{"compound": "monoclinic Ge2STe", "space_group": "P21/m", "method": "r2SCAN+rVV10", "volume [A^3/atom]": 24.6}